First-principles data

Crystal, Case, Method, Remark, Result
amorphous InGaZnO_x (In/Ga/Zn molar ratio 4/2/3), "In atom (bonded to 5 O at 2.07 to 2.27 Å), defect-free, melt-quenched sample 4", r2SCAN, "such values missed their lab check, which had only other elements; a learned potential made the glass", ¹¹⁵In NQCC (C_Q) 202 MHz; EFG asymmetry parameter η 0.76
low-density a-InGaZnO4 model with ρ = 5.53 g·cm⁻³, "In atom (bonded to 5 O; 3.06 Å from the defect) at interstitial H (charge +1; as a hydroxyl; nearest metals In at 2.6 Å, Zn at 2.7 Å, In at 2.8 Å, Ga at 3.0 Å and In at 3.1 Å)", r2SCAN, "such values missed their lab check, which had only other elements; a learned potential made the glass", ¹¹⁵In NQCC (C_Q) -227 MHz; EFG asymmetry parameter η 0.62
amorphous InGaZnO_x (In/Ga/Zn molar ratio 4/1/1), "In atom (bonded to 6 O at 2.12 to 2.32 Å), defect-free, melt-quenched sample 4", r2SCAN, "such values missed their lab check, which had only other elements; a learned potential made the glass", ¹¹⁵In NQCC (C_Q) 226 MHz; EFG asymmetry parameter η 0.39
amorphous indium gallium oxide with an atomic In:Ga ratio of 3:1, "In atom (bonded to 5 O; 3.20 Å from the defect) at an O vacancy holding one H (charge +1; as H on metal; the missing O was bonded to 4 In; nearest metals In at 2.0 Å, In at 2.4 Å, In at 2.5 Å, In at 2.6 Å and In at 3.2 Å)", r2SCAN, "such values missed their lab check, which had only other elements; a learned potential made the glass", ¹¹⁵In NQCC (C_Q) 189 MHz; EFG asymmetry parameter η 0.43
amorphous indium zinc oxide with an atomic In:Zn ratio of 1:5, "In atom (bonded to 5 O; 3.13 Å from the defect) at interstitial H (charge +1; as a hydroxyl; nearest metals Zn at 2.4 Å, Zn at 2.4 Å, Zn at 2.6 Å, Zn at 2.7 Å and Zn at 2.7 Å)", LAK on r2SCAN geometries, "such values missed their lab check, which had only other elements; a learned potential made the glass", ¹¹⁵In NQCC (C_Q) 167 MHz
amorphous In2O3, "In atom (bonded to 5 O; to 6 O without the defect; 3.00 Å from the defect) at interstitial H (charge -1; as a hydroxyl; nearest metals In at 2.6 Å, In at 2.7 Å, In at 3.0 Å, In at 3.1 Å and In at 3.2 Å)", LAK on r2SCAN geometries, "such values missed their lab check, which had only other elements; a learned potential made the glass; it may ionize in a larger cell; metals trap two of the electrons, and in HSE06 such forms are almost never as stable as charge +1; includes a lasting rearrangement of the glass; the sign means little, as η is near 1", ¹¹⁵In NQCC (C_Q) -263 MHz
amorphous InGaZnO_x (In/Ga/Zn molar ratio 2/1/1), "In atom (neighbours O at 2.00, 2.03, 2.09 and 2.12 Å; nearest metal In at 3.16 Å; 2.61 Å from the defect) at an O vacancy (charge +2; the missing O was bonded to 3 In and 1 Zn; nearest metals In at 2.4 Å, Zn at 2.5 Å, In at 2.6 Å, In at 2.6 Å and In at 3.4 Å)", HSE06 on r2SCAN geometries, "such values missed their lab check, which had only other elements; a learned potential made the glass", ¹¹⁵In NQCC (C_Q) 491 MHz; EFG asymmetry parameter η 0.49
amorphous InGaZnO_x (In/Ga/Zn molar ratio 1/1/2), "In atom (bonded to 5 O; 3.82 Å from the defect) at interstitial H (charge +1; as a hydroxyl; nearest metals Ga at 2.3 Å, Zn at 2.4 Å, Ga at 2.7 Å, Zn at 2.9 Å and Ga at 3.6 Å)", LAK on r2SCAN geometries, "such values missed their lab check, which had only other elements; a learned potential made the glass", ¹¹⁵In NQCC (C_Q) -308 MHz